When MgScPtRh (space group F-43m) is calculated with PET-MAD-S 1.6 (machine-learned potential), the Hill shear modulus is 42.46 GPa, the Hill Young's modulus EH is 114.6 GPa, the elastic modulus C11 is 152.9 GPa, the elastic modulus C12 is 113.7 GPa, the elastic modulus C44 is 70.78 GPa and the Poisson's ratio (Hill) is 0.349. We ran DFT (PBEsol) on LiCaZrAu (space group F-43m, No. 216) and found that its Hill shear modulus is 31.12 GPa, its Hill Young's modulus EH is 81.13 GPa, its elastic modulus C11 is 105.8 GPa, its elastic modulus C12 is 50.30 GPa, its elastic modulus C44 is 33.62 GPa and its Poisson's ratio (Hill) is 0.303. We ran SevenNet-0 (machine-learned potential) on KMgBO3 (space group C2/c, No. 15) and found that its Hill shear modulus is 35.42 GPa, its Hill Young's modulus EH is 90.85 GPa, its Poisson's ratio (Hill) is 0.283, its longitudinal acoustic velocity (polycrystalline average) is 6.462 km/s, its transverse acoustic velocity vT in polycrystalline form is 3.557 km/s and its ΘD (elastic) is 514.4 K. We ran rVV10 on CsVOBr3Cl (space group P1, No. 1) and found that its Hill shear modulus is 5.64 GPa, its Hill Young's modulus EH is 14.81 GPa, its Poisson's ratio (Hill) is 0.312, its longitudinal acoustic velocity (polycrystalline average) is 2.294 km/s and its transverse acoustic velocity vT in polycrystalline form is 1.199 km/s. We ran PET-OMat-S+D3(BJ) (machine-learned potential) on Cd3InAlS6 (space group R3m) and found that its Hill shear modulus is 13.03 GPa, its Hill Young's modulus EH is 36.33 GPa, its elastic modulus C11 is 70.02 GPa, its elastic modulus C12 is 47.66 GPa, its elastic modulus C13 is 47.90 GPa and its elastic modulus C33 is 91.98 GPa. We ran PET-OMAD-S (machine-learned potential) on BaPt3O6 (space group Cmmm, No. 65) and found that its Hill shear modulus is 56.09 GPa, its Hill Young's modulus EH is 152.8 GPa, its Poisson's ratio (Hill) is 0.362, its longitudinal acoustic velocity (polycrystalline average) is 4.937 km/s, its transverse acoustic velocity vT in polycrystalline form is 2.295 km/s and its ΘD (elastic) is 329.3 K. When FeBi2 (space group Pnnm) is calculated with MACE-MPA-0 (machine-learned potential) (remark: doubtful: it relaxed to a cell whose proportions differ from the given one's by over 8%), the Hill shear modulus is 29.50 GPa, the Hill Young's modulus EH is 74.74 GPa, the Poisson's ratio (Hill) is 0.267, the longitudinal acoustic velocity (polycrystalline average) is 2.940 km/s, the transverse acoustic velocity vT in polycrystalline form is 1.658 km/s and the ΘD (elastic) is 189.2 K. We ran PET-MAD-S 1.6 (machine-learned potential) on Nb4RuAlN2 (space group P-6m2, No. 187) and found that its Hill shear modulus is 83.18 GPa, its Hill Young's modulus EH is 219.7 GPa, its elastic modulus C11 is 336.9 GPa, its elastic modulus C12 is 113.7 GPa, its elastic modulus C13 is 151.2 GPa and its elastic modulus C33 is 334.0 GPa. When Mg8Sr3Er (space group P-4m2, No. 115) is calculated with PET-OMat-S (machine-learned potential), the Hill shear modulus is 16.92 GPa, the Hill Young's modulus EH is 42.78 GPa, the max. Γ phonon freq. (computed cell) is 275.0 cm-1, the mixing enthalpy with respect to Fd-3m Mg2Sr and Fd-3m Mg2Er is 21.06 meV atom⁻¹, the Poisson's ratio (Hill) is 0.264 and the longitudinal acoustic velocity (polycrystalline average) is 4.253 km/s. When BeHg2O3 (space group Imm2, No. 44) is calculated with MACE-MPA-0+D3(BJ) (machine-learned potential), the Hill shear modulus is 27.35 GPa, the Hill Young's modulus EH is 76.14 GPa, the Poisson's ratio (Hill) is 0.392, the longitudinal acoustic velocity (polycrystalline average) is 3.989 km/s, the transverse acoustic velocity vT in polycrystalline form is 1.682 km/s and the ΘD (elastic) is 240.1 K. When MoCoPt2 (space group Cmcm, No. 63) is calculated with SevenNet-0 (machine-learned potential), the Hill shear modulus is 52.43 GPa, the Hill Young's modulus EH is 146.1 GPa, the max. Γ phonon freq. (computed cell) is 179.0 cm-1, the mixing enthalpy with respect to P63/mmc MoCo3 and P63/mmc MoPt3 is -30.83 meV atom⁻¹, the Poisson's ratio (Hill) is 0.393 and the longitudinal acoustic velocity (polycrystalline average) is 4.362 km/s. When ordered In0.25Ga0.75N (space group Cm, No. 8) is calculated with r2SCAN meta-GGA, the Hill shear modulus is 91.89 GPa, the Hill Young's modulus EH is 235.1 GPa, the max. Γ phonon freq. (computed cell) is 680.6 cm-1, the mixing enthalpy with respect to P63mc InN and P63mc GaN is 54.82 meV atom⁻¹, the Poisson's ratio (Hill) is 0.279 and the empirical-model Hv is 13.88 GPa. We ran PET-OMAD-S (machine-learned potential) on CaAg2SiS4 (space group I-42m, No. 121) and found that its Hill shear modulus is 9.88 GPa, its Hill Young's modulus EH is 27.88 GPa, its elastic modulus C11 is 79.98 GPa, its elastic modulus C12 is 71.21 GPa, its elastic modulus C13 is 51.43 GPa and its elastic modulus C33 is 45.46 GPa. We ran MACE-MPA-0 (machine-learned potential) on ordered CdSiP0.5SbAs0.5 (space group C2, No. 5) and found that its Hill shear modulus is 18.19 GPa, its Hill Young's modulus EH is 48.85 GPa, its max. Γ phonon freq. (computed cell) is 358.9 cm-1, its mixing enthalpy with respect to C2 Cd2Si2PAs3 and C2 Cd2Si2PSb3 is 22.51 meV atom⁻¹, its Poisson's ratio (Hill) is 0.343 and its longitudinal acoustic velocity (polycrystalline average) is 3.959 km/s. When InScGe2O7 (space group C2, No. 5) is calculated with MACE-MPA-0+D3(BJ) (machine-learned potential) (remark: doubtful: the cell is unstable against strain in DFT), the Hill shear modulus is 48.77 GPa, the Hill Young's modulus EH is 130.9 GPa, the Poisson's ratio (Hill) is 0.342, the longitudinal acoustic velocity (polycrystalline average) is 6.459 km/s, the transverse acoustic velocity vT in polycrystalline form is 3.167 km/s and the ΘD (elastic) is 451.0 K. When MoNi2P2 (space group P-3m1) is calculated with MACE-MPA-0 (machine-learned potential), the Hill shear modulus is 59.43 GPa, the Hill Young's modulus EH is 159.4 GPa, the elastic modulus C11 is 242.5 GPa, the elastic modulus C12 is 153.2 GPa, the elastic modulus C13 is 123.3 GPa and the elastic modulus C33 is 229.3 GPa.